Computed values

With DFT (PBEsol), we obtain for a neutral Sr vacancy (next to 5 Pd and 3 Si) in Sr3Pd3Si in No. 2 (28-site supercell) a density of states N(E) averaged over approximately E_F ± 0.4 eV of 0.460 states/eV per atom.
Calculations on a neutral Ni-on-Ag antisite in Ag2Cu3NiSn2 in Pmm2 (32-atom cell) with r2SCAN meta-GGA yield a density of states N(E) averaged over approximately E_F ± 0.4 eV of 0.377 states/eV per atom.
Calculations on Mn2PtCu in No. 22 with optB86b-vdW (remark: not the ground state) yield a density of states N(E) averaged over approximately E_F ± 0.4 eV of 0.752 states/eV per atom, a spin polarization P close to the Fermi level of -23.58 % and a max. atomic spin moment m_s of 3.587 Bohr magnetons.
With optPBE-vdW, we obtain for Fe3PtPd2 in No. 65 a density of states N(E) averaged over approximately E_F ± 0.4 eV of 0.779 states/eV per atom, a spin polarization P close to the Fermi level of -46.72 % and a max. atomic spin moment m_s of 2.864 Bohr magnetons.
With r2SCAN+SOC, we obtain for a neutral Ta vacancy (site 4 of 5) in ordered Ta7W0.5Mo0.5 in No. 123 (32-site supercell) a density of states N(E) averaged over approximately E_F ± 0.4 eV of 1.127 states/eV per atom.
Calculations on Mn2FeSn in No. 63 with OFR2 yield a density of states N(E) averaged over approximately E_F ± 0.4 eV of 0.743 states/eV per atom, a spin polarization P close to the Fermi level of 15.49 % and a max. atomic spin moment m_s of 1.826 Bohr magnetons.
With DFT (PBEsol), we obtain for Li substituting for Zn in Pt9CuZn2 in No. 123 (1 in every 8 substituted) a density of states N(E) averaged over approximately E_F ± 0.4 eV of 0.749 states/eV per atom.
With r2SCAN+D3(BJ)-ATM+SOC, we obtain for VTa3NbC5 in No. 160 a density of states N(E) averaged over approximately E_F ± 0.4 eV of 0.370 states/eV per atom.
With mBEEF, we obtain for Zr substituting for Ir in L10 NbIr (1 in every 16 substituted) a density of states N(E) averaged over approximately E_F ± 0.4 eV of 0.708 states/eV per atom.
Calculations on a neutral Cu-on-In antisite in Pd9CuIn2 in P4/mmm (24-atom cell) with HSE06 hybrid DFT yield a density of states N(E) averaged over approximately E_F ± 0.4 eV of 0.614 states/eV per atom.
With DFT (PBEsol), we obtain for Ru substituting for Rh (next to 8 Rh and 4 V) in VRh6Ga in No. 123 (1 in every 24 substituted) a density of states N(E) averaged over approximately E_F ± 0.4 eV of 0.913 states/eV per atom.
With r2SCAN meta-GGA, we obtain for Ta substituting for Zr (site 2 of 3) in Zr5Ti2N7 in No. 139 (x_Ta = 20%) a density of states N(E) averaged over approximately E_F ± 0.4 eV of 0.407 states/eV per atom.
With HSE06 hybrid DFT, we obtain for a neutral C self-interstitial in Ti2NbC2N in No. 107 (30-site supercell) a density of states N(E) averaged over approximately E_F ± 0.4 eV of 0.268 states/eV per atom.
With r2SCAN+D3(BJ), we obtain for a neutral Se vacancy (site 1 of 3) in ordered Hf0.5Ti0.5Se1.5Te0.5 in No. 6 (24-site supercell) a density of states N(E) averaged over approximately E_F ± 0.4 eV of 0.462 states/eV per atom.
Calculations on N substituting for C in V4AgGaC2 in No. 187 (1 in every 8 substituted) with BEEF-vdW yield a density of states N(E) averaged over approximately E_F ± 0.4 eV of 0.658 states/eV per atom.
With r2SCAN meta-GGA, we obtain for a neutral Ag vacancy in AgAu3Sn in No. 15 (30-site supercell) (remark: doubtful: this method may have relaxed the cell to another structure than the given one) a density of states N(E) averaged over approximately E_F ± 0.4 eV of 0.292 states/eV per atom.
Calculations on Pd6CuZn2 in No. 69 with GAM yield a density of states N(E) averaged over approximately E_F ± 0.4 eV of 0.556 states/eV per atom.
With HSE06 hybrid DFT, we obtain for Ta2NbMoC3 in R3m a density of states N(E) averaged over approximately E_F ± 0.4 eV of 0.351 states/eV per atom.
Calculations on a neutral Be vacancy (12-fold site) in Be17Hf2 in No. 166 (38-site supercell) with HSE06 hybrid DFT yield a density of states N(E) averaged over approximately E_F ± 0.4 eV of 0.153 states/eV per atom.
Calculations on Al substituting for Sn (6-fold site) in CuMn2Sn2 in No. 51 (x_Al = 25%) with DFT-LDA yield a density of states N(E) averaged over approximately E_F ± 0.4 eV of 0.812 states/eV per atom, a spin polarization P close to the Fermi level of -13.69 %, a total magnetization of the cell of 8.922 Bohr magnetons and a max. atomic spin moment m_s of 2.482 Bohr magnetons.
With r2SCAN meta-GGA, we obtain for Zn substituting for Co in CsCl-type cobalt monosilicide (x_Zn = 12.5%) a density of states N(E) averaged over approximately E_F ± 0.4 eV of 0.506 states/eV per atom, a spin polarization P close to the Fermi level of -55.31 %, a total magnetization of the cell of 4.199 Bohr magnetons and a max. atomic spin moment m_s of 0.798 Bohr magnetons.
Calculations on Ni substituting for Ir in IrRh2Zn in No. 139 (1 in every 8 substituted) with DFT (PBEsol) yield a density of states N(E) averaged over approximately E_F ± 0.4 eV of 0.860 states/eV per atom.
With DFT (PBEsol), we obtain for a neutral Ga vacancy (7-fold site) in Y3Cu2Ga7 in No. 12 (36-site supercell) (remark: doubtful: it relaxed to a cell whose proportions differ from the given one's by over 8%) a density of states N(E) averaged over approximately E_F ± 0.4 eV of 0.402 states/eV per atom.
With r2SCAN+SOC, we obtain for a neutral Mo vacancy (next to 2 Mo and 6 Ta) in Ta2Mo5 in R-3m (28-atom cell) a density of states N(E) averaged over approximately E_F ± 0.4 eV of 0.576 states/eV per atom.
With HSE12, we obtain for Lu substituting for Mo in Cr3Si-type Mo3Sn (1 in every 24 substituted) a density of states N(E) averaged over approximately E_F ± 0.4 eV of 0.406 states/eV per atom.
Calculations on Cs2TcF6 in No. 164 with r2SCAN+SOC yield a density of states N(E) averaged over approximately E_F ± 0.4 eV of 0.891 states/eV per atom.
With HSE12, we obtain for Ni substituting for Ag (5-fold site) in Sr2PdAg3Sb4 in P-4m2 (6.67% Ni) a density of states N(E) averaged over approximately E_F ± 0.4 eV of 0.301 states/eV per atom.
Calculations on CsCl-type LiPb with HSE06 hybrid DFT yield a density of states N(E) averaged over approximately E_F ± 0.4 eV of 0.310 states/eV per atom.
Calculations on Ta6VMo5C2N6 in No. 8 (far configuration) with optB88-vdW yield a density of states N(E) averaged over approximately E_F ± 0.4 eV of 0.445 states/eV per atom.
With LAK, we obtain for Nb substituting for Al in A15 Mo3Al (1 in every 8 substituted) a density of states N(E) averaged over approximately E_F ± 0.4 eV of 0.467 states/eV per atom.
Calculations on a neutral Al self-interstitial in Ca4Al3Si in No. 25 (32-site supercell) with DFT-LDA yield a density of states N(E) averaged over approximately E_F ± 0.4 eV of 0.577 states/eV per atom.
With r2SCAN meta-GGA, we obtain for a neutral Sc vacancy (next to 6 N) in Sc3SnCN in No. 164 (36-site supercell) (remark: doubtful) a density of states N(E) averaged over approximately E_F ± 0.4 eV of 0.325 states/eV per atom.